Calculated properties

When monoclinic yttrium silver sulfide (YAgS<sub>2</sub>) [P2<sub>1</sub>/c, No. 14] is calculated with r²SCAN, the total magnetic moment per atom is 0.00 Bohr magnetons per atom.
We ran GGA-PBEsol on cubic Mg-Ni-Ga compound Mg<sub>2</sub>NiGa [Fm-3m, No. 225] and found that its total magnetic moment per atom is 0.00 Bohr magnetons per atom.
When tetragonal molybdenum boride (MoB) [I4<sub>1</sub>/amd, No. 141] is calculated with r²SCAN, the total magnetic moment per atom is 0.00 Bohr magnetons per atom.
When tetragonal cesium lithium mercury sulfide (CsLiHgS<sub>2</sub>) [I-4m2, No. 119] is calculated with r²SCAN+rVV10, the total magnetic moment per atom is 0.00 Bohr magnetons per atom.
We ran optB86b-vdW on cubic thallium fluoride (TlF) [P2<sub>1</sub>3, No. 198] and found that its total magnetic moment per atom is 0.00 Bohr magnetons per atom.
When Sr2Mg3Ga5 [C222] is calculated with r²SCAN, the total magnetic moment per atom is 0.00 Bohr magnetons per atom.
When hexagonal Ca<sub>3</sub>Rh<sub>3</sub>SiAs<sub>2</sub> [P-62m, No. 189] is calculated with r²SCAN, the total magnetic moment per atom is 0.00 Bohr magnetons per atom.
We ran r²SCAN on Na3PO2S2 [P21/c] and found that its total magnetic moment per atom is 0.00 Bohr magnetons per atom.
We ran r²SCAN on orthorhombic lanthanum chromium carbide (LaCrC<sub>2</sub>) [Pnma, No. 62] and found that its total magnetic moment per atom is 0.00 Bohr magnetons per atom.
When monoclinic rhodium telluride (RhTe<sub>3</sub>) [C2/m, No. 12] is calculated with DFT-LDA, the total magnetic moment per atom is 0.00 Bohr magnetons per atom.
We ran r²SCAN on Zr6CoSb2 [P-62m] and found that its total magnetic moment per atom is 0.00 Bohr magnetons per atom.
We ran r²SCAN on rhombohedral zirconium niobium nitride (Zr<sub>3</sub>NbN<sub>4</sub>) [R-3m, No. 166] and found that its total magnetic moment per atom is 0.00 Bohr magnetons per atom.
We ran r²SCAN on rhombohedral ordered Rb<sub>0.5</sub>Na<sub>0.5</sub>Br [R-3m, No. 166] and found that its total magnetic moment per atom is 0.00 Bohr magnetons per atom.
We ran r²SCAN+rVV10 on tetragonal yttrium selenide (YSe<sub>2</sub>) [P4/nmm, No. 129] and found that its total magnetic moment per atom is 0.00 Bohr magnetons per atom.
When FeRuSi [P-3m1] is calculated with GGA-PBE, the total magnetic moment per atom is 0.71 Bohr magnetons per atom.
When tetragonal thorium uranium boride (ThUB<sub>24</sub>) [P4/mmm, No. 123] is calculated with r²SCAN, the total magnetic moment per atom is 0.00 Bohr magnetons per atom.